Crystal, Symmetry, Case, Method, Result
SnTa2O6, C2/m, -, HSE06, theoretical minimum direct energy gap 3.926 eV
Zn3Hg2CdS6, P3m1, "neutral S vacancy (next to 1 Hg and 3 Zn), 48-atom cell", r²SCAN, average outward displacement of the defect's nearest neighbors -0.168 Å; max. displacement of host atoms 1.597 Å
V5P3, P6_3/mcm, "substitutional C on the P site, 1 in 12", HSE06, substitution energy 2.09 eV
InCo4Mn, F-43m, "neutral Mn vacancy, 24-atom cell", PBEsol+DMFT, maximum dynamically screened moment of a d shell in the paramagnetic state 3.716 Bohr magnetons; largest instantaneous d-electron local moment 3.843 Bohr magnetons